Computed values

Ag/1T-HfSe2 monolayer with one upper-face Se monovacancy (one Ag atom, no substrate) by RPBE on r²SCAN+rVV10 geometries (remark: the same calculation in r2SCAN+rVV10 missed its lab check) -> depth of the deepest binding site below the free-atom energy (positive if bound) 2.15 eV, energy at the penetration transition state, referenced to the free atom 0.38 eV, ΔE_min (ref. adatom on pristine sheet) -1.41 eV, saddle-point energy for permeation through the sheet, relative to an adatom on the pristine sheet 1.12 eV
aluminum (Fm-3m), Mn_Al–F_Al pair (with F off-center), separated by 4.40 Å, their lattice sites by 4.88 Å, 1 host atom adjacent to both, 3 Al around F, 108-site supercell by PBEsol on rescaled r²SCAN geometries (remark: the same calculation in r2SCAN missed its lab check on indium's pairs in Cu and Ag; takes r2SCAN's k-mesh correction, which is too large for this functional; may include binding to the vacancy beside F; may not be converged with the k-mesh) -> pair binding energy (positive when binding is favorable) 0.060 eV
isolated Na atom on free-standing monolayer h-BN with a tetravacancy (one N and its 3 neighbours removed) whose 6 rim sites are occupied by O by HSE06+rVV10 on r²SCAN+rVV10 geometries (remark: the same calculation in r2SCAN+rVV10 missed its lab check) -> depth of the deepest binding site below the free-atom energy (positive if bound) 0.81 eV, ΔE_min (ref. adatom on pristine sheet) -0.68 eV
copper (Fm-3m), substitutional Mg-S pair (both on Cu sites), 108-atom host supercell by RPBE on rescaled r²SCAN geometries (remark: the same calculation in r2SCAN missed its lab check on indium's pairs in Cu and Ag) -> binding energy of the lowest-energy configuration found (positive = attractive) 0.182 eV
one Co atom on free-standing pristine monolayer h-BN, at 2% biaxial tension by HSE06+rVV10 on r²SCAN+rVV10 geometries (remark: the same calculation in r2SCAN+rVV10 missed its lab check) -> depth of the deepest binding site below the free-atom energy (positive if bound) 0.32 eV, energy at the penetration transition state, referenced to the free atom 5.33 eV
one Cu atom on free-standing pristine monolayer 1H-MoS2, at 2% biaxial tension by RPBE on r²SCAN+rVV10 geometries (remark: the same calculation in r2SCAN+rVV10 missed its lab check) -> depth of the deepest binding site below the free-atom energy (positive if bound) 0.82 eV, energy at the penetration transition state, referenced to the free atom 2.70 eV
one Ti atom on free-standing monolayer 1H-MoSe2 with one Se vacancy in the upper face by r²SCAN+rVV10 (remark: this method missed its lab check) -> depth of the deepest binding site below the free-atom energy (positive if bound) 5.20 eV, energy at the penetration transition state, referenced to the free atom -1.55 eV, most favorable site energy measured from bulk titanium -0.33 eV, ΔETS for passing through the sheet (ref. bulk Ti) 3.33 eV, ΔE_min (ref. adatom on pristine sheet) -3.22 eV, saddle-point energy for permeation through the sheet, relative to an adatom on the pristine sheet 0.43 eV
one Ru atom on free-standing monolayer h-BN with a single B vacancy, at 6% biaxial tension by r²SCAN+rVV10 (remark: this method missed its lab check) -> depth of the deepest binding site below the free-atom energy (positive if bound) 8.87 eV, energy at the penetration transition state, referenced to the free atom -8.24 eV, most favorable site energy measured from bulk ruthenium -2.20 eV, ΔETS for passing through the sheet (ref. bulk Ru) -1.57 eV, ΔE_min (ref. adatom on pristine sheet) -7.40 eV, saddle-point energy for permeation through the sheet, relative to an adatom on the pristine sheet -6.77 eV
one In atom on a free-standing 1H-MoSe2 monolayer with a top-bottom Se vacancy pair at the closest possible separation by rev-vdW-DF2 on r²SCAN+rVV10 geometries (remark: the same calculation in r2SCAN+rVV10 missed its lab check) -> depth of the deepest binding site below the free-atom energy (positive if bound) 2.28 eV, ΔE_min (ref. adatom on pristine sheet) -1.21 eV
one Pt atom on suspended single-layer h-BN with a 21.8° tilt GB made of 5-7 rings, N-N bonded by r²SCAN+rVV10 (remark: this method missed its lab check) -> depth of the deepest binding site below the free-atom energy (positive if bound) 2.17 eV, energy at the penetration transition state, referenced to the free atom 0.02 eV, most favorable site energy measured from bulk platinum 3.94 eV, ΔETS for passing through the sheet (ref. bulk Pt) 6.13 eV, ΔE_min (ref. adatom on pristine sheet) -0.47 eV, saddle-point energy for permeation through the sheet, relative to an adatom on the pristine sheet 1.73 eV
one Pd atom on free-standing monolayer h-BN with a four-atom hole (one N and its three neighbours) by HSE06+rVV10 on r²SCAN+rVV10 geometries (remark: the same calculation in r2SCAN+rVV10 missed its lab check) -> depth of the deepest binding site below the free-atom energy (positive if bound) 5.49 eV, ΔE_min (ref. adatom on pristine sheet) -4.50 eV
single nitrogen atom on a perfect, unsupported hexagonal SiO2 double layer by RPBE-D3(0) on r²SCAN+rVV10 geometries (remark: barely checked against measurements; a lower state that displaces an atom of the sheet isn't counted) -> E(host) + E(free atom) − E(host + atom) at the lowest-energy site 0.13 eV, energy relative to ½ N2 (at its deepest site) 4.91 eV
one yttrium atom on free-standing monolayer 1H-MoSe2 with one molybdenum vacancy by r²SCAN+rVV10 (remark: this method missed its lab check) -> depth of the deepest binding site below the free-atom energy (positive if bound) 10.31 eV, energy at the penetration transition state, referenced to the free atom -6.25 eV, most favorable site energy measured from bulk yttrium -5.97 eV, ΔETS for passing through the sheet (ref. bulk Y) -1.91 eV, ΔE_min (ref. adatom on pristine sheet) -8.15 eV, saddle-point energy for permeation through the sheet, relative to an adatom on the pristine sheet -4.09 eV
single Na atom on suspended single-layer 1H-WSe2 with one V_Se in the top face by rev-vdW-DF2 on r²SCAN+rVV10 geometries (remark: the same calculation in r2SCAN+rVV10 missed its lab check) -> depth of the deepest binding site below the free-atom energy (positive if bound) 1.72 eV, energy at the penetration transition state, referenced to the free atom 4.43 eV, ΔE_min (ref. adatom on pristine sheet) -1.20 eV, saddle-point energy for permeation through the sheet, relative to an adatom on the pristine sheet 4.95 eV
one iridium atom on a free-standing, defect-free graphene sheet by r²SCAN+rVV10 (remark: this method missed its lab check) -> depth of the deepest binding site below the free-atom energy (positive if bound) 1.19 eV, energy at the penetration transition state, referenced to the free atom 5.80 eV, most favorable site energy measured from bulk iridium 6.39 eV, ΔETS for passing through the sheet (ref. bulk Ir) 13.38 eV
Ga (single atom) / free-standing pristine hexagonal SiO2 bilayer by HSE06+rVV10 on r²SCAN+rVV10 geometries (remark: the same calculation in r2SCAN+rVV10 missed its lab check) -> depth of the deepest binding site below the free-atom energy (positive if bound) 0.18 eV, energy at the penetration transition state, referenced to the free atom 0.62 eV
single Ni atom on freestanding pristine monolayer PtSe2 in the 1T phase by rev-vdW-DF2 on r²SCAN+rVV10 geometries (remark: the same calculation in r2SCAN+rVV10 missed its lab check) -> depth of the deepest binding site below the free-atom energy (positive if bound) 2.85 eV
copper dialuminide (I4/mcm), substitutional-interstitial Ti-C pair (Ti on the Al site), θ phase structure, 96-site supercell, 2.07 Å apart, sharing 3 host neighbours, C beside 4 Al by r2SCAN meta-GGA (remark: not checked against measurements; the interaction reaches far, so further shells and periodic images may matter; may not be converged with the k-mesh) -> pair binding energy (positive when binding is favorable) 0.104 eV
Ta/1T-HfSe2 monolayer with one upper-face Se monovacancy (one Ta atom, no substrate) by RPBE on r²SCAN+rVV10 geometries (remark: the same calculation in r2SCAN+rVV10 missed its lab check) -> depth of the deepest binding site below the free-atom energy (positive if bound) 4.80 eV, ΔE_min (ref. adatom on pristine sheet) -0.41 eV
one Zn atom on free-standing monolayer 1H-WSe2 with two Se vacancies, one in each face and as close as they can be by rev-vdW-DF2 on r²SCAN+rVV10 geometries (remark: the same calculation in r2SCAN+rVV10 missed its lab check) -> depth of the deepest binding site below the free-atom energy (positive if bound) -0.16 eV, energy at the penetration transition state, referenced to the free atom 2.06 eV, ΔE_min (ref. adatom on pristine sheet) 0.30 eV, saddle-point energy for permeation through the sheet, relative to an adatom on the pristine sheet 2.20 eV
single Hf atom on freestanding pristine monolayer HfS2 in the 1T phase by HSE06+rVV10 on r²SCAN+rVV10 geometries (remark: the same calculation in r2SCAN+rVV10 missed its lab check; may not be converged) -> depth of the deepest binding site below the free-atom energy (positive if bound) 4.67 eV, energy at the penetration transition state, referenced to the free atom -2.02 eV
single Mg atom on suspended single-layer 1H-TaS2 with one V_S in the top face by rev-vdW-DF2 (remark: the same calculation in r2SCAN+rVV10 missed its lab check) -> depth of the deepest binding site below the free-atom energy (positive if bound) 1.94 eV, energy at the penetration transition state, referenced to the free atom 0.81 eV, most favorable site energy measured from bulk magnesium -0.58 eV, ΔETS for passing through the sheet (ref. bulk Mg) 2.18 eV, ΔE_min (ref. adatom on pristine sheet) 0.56 eV, saddle-point energy for permeation through the sheet, relative to an adatom on the pristine sheet 3.31 eV
one Sr atom on freestanding graphene containing a 55-77 Stone-Wales defect by rev-vdW-DF2 on r²SCAN+rVV10 geometries (remark: the same calculation in r2SCAN+rVV10 missed its lab check) -> depth of the deepest binding site below the free-atom energy (positive if bound) 1.98 eV, energy at the penetration transition state, referenced to the free atom 8.01 eV, ΔE_min (ref. adatom on pristine sheet) -1.05 eV, saddle-point energy for permeation through the sheet, relative to an adatom on the pristine sheet 8.95 eV
single Ag adatom on suspended graphene with a tetravacancy made by removing one C atom and its three neighbours, each of its 6 edge atoms terminated by one H by RPBE on r²SCAN+rVV10 geometries (remark: the same calculation in r2SCAN+rVV10 missed its lab check) -> depth of the deepest binding site below the free-atom energy (positive if bound) 0.00 eV, energy at the penetration transition state, referenced to the free atom 0.99 eV, ΔE_min (ref. adatom on pristine sheet) -0.25 eV, saddle-point energy for permeation through the sheet, relative to an adatom on the pristine sheet 0.75 eV
one Se atom on unsupported monolayer graphene containing a six-atom ring vacancy with substitutional N at its 6 edge sites by RPBE-D3(0) on r²SCAN+rVV10 geometries (remark: barely checked against measurements) -> E(host) + E(free atom) − E(host + atom) at the lowest-energy site 1.64 eV
one W atom on suspended single-layer 1H-MoS2 with a vacancy cluster of one Mo plus its six nearest-neighbour S atoms by r²SCAN+rVV10 (remark: this method missed its lab check; includes a lasting relaxation of the sheet; the empty opening is metastable; a lower state that displaces an atom of the sheet isn't counted) -> depth of the deepest binding site below the free-atom energy (positive if bound) 8.56 eV, most favorable site energy measured from bulk tungsten -0.20 eV, ΔE_min (ref. adatom on pristine sheet) -6.64 eV
one Hf atom on free-standing monolayer 1H-MoS2 with Nb in place of one Mo by RPBE on r²SCAN+rVV10 geometries (remark: the same calculation in r2SCAN+rVV10 missed its lab check; a lower state that displaces an atom of the sheet isn't counted) -> depth of the deepest binding site below the free-atom energy (positive if bound) 3.58 eV, ΔE_min (ref. adatom on pristine sheet) -1.64 eV
Pt adatom on free-standing graphene with a H-passivated six-atom pore (one ring missing), one H on each of the 6 rim atoms by HSE06+rVV10 on r²SCAN+rVV10 geometries (remark: the same calculation in r2SCAN+rVV10 missed its lab check) -> depth of the deepest binding site below the free-atom energy (positive if bound) 2.06 eV, energy at the penetration transition state, referenced to the free atom -0.79 eV, ΔE_min (ref. adatom on pristine sheet) -0.46 eV, saddle-point energy for permeation through the sheet, relative to an adatom on the pristine sheet 0.81 eV
W/1T-HfS2 monolayer with one upper-face S monovacancy (one W atom, no substrate) by HSE06+rVV10 on r²SCAN+rVV10 geometries (remark: the same calculation in r2SCAN+rVV10 missed its lab check) -> depth of the deepest binding site below the free-atom energy (positive if bound) 4.88 eV, energy at the penetration transition state, referenced to the free atom -2.48 eV, ΔE_min (ref. adatom on pristine sheet) -0.57 eV, saddle-point energy for permeation through the sheet, relative to an adatom on the pristine sheet 1.83 eV
one sodium atom on an unsupported 1H-WS2 monolayer with two neighbouring sulfur vacancies on the upper side by HSE06+rVV10 on r²SCAN+rVV10 geometries (remark: the same calculation in r2SCAN+rVV10 missed its lab check) -> depth of the deepest binding site below the free-atom energy (positive if bound) 2.25 eV, energy at the penetration transition state, referenced to the free atom 5.48 eV, ΔE_min (ref. adatom on pristine sheet) -1.29 eV, saddle-point energy for permeation through the sheet, relative to an adatom on the pristine sheet 6.44 eV
one Ni atom on suspended single-layer 1H-MoSe2 with a vacancy cluster of one Mo plus its six nearest-neighbour Se atoms by rev-vdW-DF2 on r²SCAN+rVV10 geometries (remark: the same calculation in r2SCAN+rVV10 missed its lab check; includes a lasting relaxation of the sheet; the empty opening is metastable) -> depth of the deepest binding site below the free-atom energy (positive if bound) 5.78 eV, ΔE_min (ref. adatom on pristine sheet) -2.78 eV
one Li atom on free-standing pristine monolayer h-BN by rev-vdW-DF2 on r²SCAN+rVV10 geometries (remark: the same calculation in r2SCAN+rVV10 missed its lab check) -> depth of the deepest binding site below the free-atom energy (positive if bound) 0.18 eV, energy at the penetration transition state, referenced to the free atom 6.54 eV